## Ga1 Ir4 Mn3 (Pmmm, No. 47)
DFT (r2SCAN) results
states at the Fermi level: 0.47 per eV per atom

## Au3 Ca2 Ga4 Pt1 (P$\bar{4}$m2, No. 115)
DFT (r2SCAN) results
colour CIELAB (L*): 87
colour CIELAB (a*): -2
colour CIELAB (b*): 7
colour CIELAB (C*): 7